crystal  symmetry  method  mean atomic volume [A^3/atom]
Pb₇C₃Ge₄  R3m  PBE  27.1
Ni-Cu-Al compound NiCuAl₂  P4/mmm  PBEsol  12.2